Computed values

Calculations on an O atom (bonded to 2 Ga and 2 Zn; 3.57 Å from the defect) at an O vacancy holding two H (charge 0; as two H on metals; the missing O was bonded to 2 In, 1 Ga and 1 Zn; nearest metals In at 2.1 Å, In at 2.1 Å, Ga at 2.3 Å, Zn at 2.8 Å and Ga at 3.3 Å) in amorphous In-Ga-Zn-O (In:Ga:Zn = 3:1:2) with r²SCAN (remark: such values missed their lab check; a learned potential made the glass; includes a lasting rearrangement of the glass) yield a ¹⁷O C_Q of -3.57 MHz and an electric-field-gradient (EFG) asymmetry η of 0.61.

Calculations on AlCl3 adsorbed on dried amorphous SiO2, with strained, exposed Si and 1.4 free OH per nm² (coverage 0.69 per nm², intact) with RPBE-D3//r2SCAN+rVV10 (remark: the same calculation in r2SCAN+rVV10 missed its lab check; one small patch, and a learned potential made the glass; the surface is metastable, as it has a lower form; at best metastable, as a reacted form is lower in r2SCAN+rVV10) yield an E(adsorbate/surface) − E(surface) − ½E(Al₂Cl₆) of -0.70 eV.